DFT results

hexagonal boron nitride, defect pair of a B antisite on the N site and a N antisite on the B site (B(N)–N(B)), experimental lattice constants, q = 0 | r2SCAN (remark: the vacancy's electrons may be shared out unevenly) | Bader effective charge of an individual N atom at a distance of 2.5 Å from the defect center -2.18 e | Bader effective charge of an individual B atom at a distance of 2.7 Å from the defect center 2.22 e | Bader effective charge of an individual N atom at a distance of 3.0 Å from the defect center -2.21 e | Bader effective charge of an individual B atom at a distance of 3.1 Å from the defect center 2.21 e | Bader effective charge of an individual N atom at a distance of 3.2 Å from the defect center -2.22 e | Bader effective charge of an individual B atom at a distance of 3.2 Å from the defect center 2.21 e
wurtzite gallium(III) nitride (P63mc), defect pair of Be replacing Ga and F replacing N (Be(Ga)–F(N)), in the q = +1 charge state | r2SCAN | average partial charge from Bader analysis of 3 nitrogen atoms 2.3 Å away from the defect center -1.78 e | average partial charge from Bader analysis of 2 gallium atoms 2.7 Å away from the defect center 1.64 e | Bader effective charge of an individual Ga atom at a distance of 2.8 Å from the defect center 1.64 e | average partial charge from Bader analysis of 2 nitrogen atoms 3.4 Å away from the defect center -1.60 e | average partial charge from Bader analysis of 2 gallium atoms 3.7 Å away from the defect center 1.61 e | average partial charge from Bader analysis of 2 nitrogen atoms 3.9 Å away from the defect center -1.61 e
amorphous HfO2 with 6.7 OH per nm², N atom (bonded to H and 2 C, and to Hf of the surface) of intact adsorbed HNEt2, coverage 0.84 per nm² | r2SCAN on r2SCAN+rVV10 geometries (remark: one small patch, and a learned potential made the glass) | initial-state Bader charge of N (no core hole) -1.18 e | Bader charge on core-ionised N, counting the hole's positive charge -1.18 e | adsorbate Bader electron gain in the core-hole state (overstates charge transfer) 0.14
bare β-Si3N4(0001), surface N atom (bonded to 2 Si, and to Si of the adsorbate; 0.3 Å below the adsorbate-free surface's top heavy atom) beside reacted trisilylamine (split into H6NSi3 (on N and Si) and 3 × H (on Si)), coverage 0.67 per nm² | r2SCAN on r2SCAN+rVV10 geometries (remark: the surface is metastable, as it has a lower form; other products may be lower) | initial-state Bader charge of N (no core hole) -2.29 e | Bader charge on core-ionised N, counting the hole's positive charge -1.72 e